compound; symmetry; theory; remark; result
VRuAs; F-43m; r²SCAN; -; "pressure coefficient of the band gap dE_g/dP -5.0 meV/GPa; theoretical change in band gap per unit volumetric strain 0.99 eV; theoretical rate of change of the minimum vertical gap with the natural logarithm of volume -0.96 eV; modulus of hydrostatic compression 198 GPa"
cobalt aluminum oxide (CoAl2O4); P3m1; r²SCAN+U; -; "pressure coefficient of the band gap dE_g/dP -12.6 meV/GPa; theoretical change in band gap per unit volumetric strain 2.66 eV; theoretical rate of change of the minimum vertical gap with the natural logarithm of volume 0.76 eV; d(log moment)/d(log volume) 0.05; modulus of hydrostatic compression 211 GPa"
Ca2NiIrO6; C2/m; r²SCAN+U; -; "pressure coefficient of the band gap dE_g/dP -2.9 meV/GPa; theoretical change in band gap per unit volumetric strain 0.44 eV; theoretical rate of change of the minimum vertical gap with the natural logarithm of volume 0.46 eV; d(log moment)/d(log volume) 0.26; modulus of hydrostatic compression 153 GPa"
alpha-dysprosium sesquisulfide; -; r²SCAN; 4f levels left out; "pressure coefficient of the band gap dE_g/dP -25.6 meV/GPa; theoretical change in band gap per unit volumetric strain 2.22 eV; theoretical rate of change of the minimum vertical gap with the natural logarithm of volume 2.48 eV; modulus of hydrostatic compression 86.6 GPa"
Ag2MgGaF7; Imma; r²SCAN; -; "pressure coefficient of the band gap dE_g/dP -20.5 meV/GPa; theoretical change in band gap per unit volumetric strain 1.71 eV; theoretical rate of change of the minimum vertical gap with the natural logarithm of volume 1.55 eV; modulus of hydrostatic compression 83.2 GPa"
TiVSe3; R-3; r²SCAN; -; "pressure coefficient of the band gap dE_g/dP -39.9 meV/GPa; theoretical change in band gap per unit volumetric strain 2.91 eV; theoretical rate of change of the minimum vertical gap with the natural logarithm of volume 2.74 eV; d(log moment)/d(log volume) 0.85; modulus of hydrostatic compression 72.8 GPa"
NaCaP3O9; P-1; r²SCAN; -; "pressure coefficient of the band gap dE_g/dP 62.3 meV/GPa; theoretical change in band gap per unit volumetric strain -3.57 eV; theoretical rate of change of the minimum vertical gap with the natural logarithm of volume -3.91 eV; modulus of hydrostatic compression 57.3 GPa"
BaAg2SiTeS3; P1; r²SCAN+rVV10; -; "pressure coefficient of the band gap dE_g/dP -61.0 meV/GPa; theoretical change in band gap per unit volumetric strain 2.14 eV; theoretical rate of change of the minimum vertical gap with the natural logarithm of volume 2.25 eV; modulus of hydrostatic compression 35.1 GPa"
FeScF6; R-3; r²SCAN+U; -; "pressure coefficient of the band gap dE_g/dP -90.6 meV/GPa; theoretical change in band gap per unit volumetric strain 1.07 eV; theoretical rate of change of the minimum vertical gap with the natural logarithm of volume 1.07 eV; d(log moment)/d(log volume) 0.00; modulus of hydrostatic compression 11.8 GPa"
Ba2HoInSe5; Cmc2_1; r²SCAN+rVV10; 4f levels left out; "pressure coefficient of the band gap dE_g/dP -17.4 meV/GPa; theoretical change in band gap per unit volumetric strain 0.70 eV; theoretical rate of change of the minimum vertical gap with the natural logarithm of volume 0.70 eV; modulus of hydrostatic compression 40.1 GPa"
In2AlSb3; I-4m2; r²SCAN+rVV10; -; "pressure coefficient of the band gap dE_g/dP 134 meV/GPa; theoretical change in band gap per unit volumetric strain -6.65 eV; theoretical rate of change of the minimum vertical gap with the natural logarithm of volume -6.65 eV; modulus of hydrostatic compression 49.8 GPa"
Be2PH; Pm; r²SCAN; -; "pressure coefficient of the band gap dE_g/dP -38.5 meV/GPa; theoretical change in band gap per unit volumetric strain 2.84 eV; theoretical rate of change of the minimum vertical gap with the natural logarithm of volume 3.37 eV; modulus of hydrostatic compression 74.0 GPa"
ScVO2(SeO3)2; P2_1/c; r²SCAN; -; "pressure coefficient of the band gap dE_g/dP -2.3 meV/GPa; theoretical change in band gap per unit volumetric strain 0.09 eV; theoretical rate of change of the minimum vertical gap with the natural logarithm of volume -0.33 eV; modulus of hydrostatic compression 37.2 GPa"
Cs2RbLuF6; Fm-3m; r²SCAN; -; "pressure coefficient of the band gap dE_g/dP 74.9 meV/GPa; theoretical change in band gap per unit volumetric strain -2.50 eV; theoretical rate of change of the minimum vertical gap with the natural logarithm of volume -2.50 eV; modulus of hydrostatic compression 33.5 GPa"
AgMgAsO4; I-4; r²SCAN; -; "pressure coefficient of the band gap dE_g/dP -26.5 meV/GPa; theoretical change in band gap per unit volumetric strain 1.73 eV; theoretical rate of change of the minimum vertical gap with the natural logarithm of volume 0.90 eV; modulus of hydrostatic compression 65.2 GPa"
CaTaF7; P21/m; r²SCAN; -; "pressure coefficient of the band gap dE_g/dP -1.6 meV/GPa; theoretical change in band gap per unit volumetric strain 0.11 eV; theoretical rate of change of the minimum vertical gap with the natural logarithm of volume -0.32 eV; modulus of hydrostatic compression 64.7 GPa"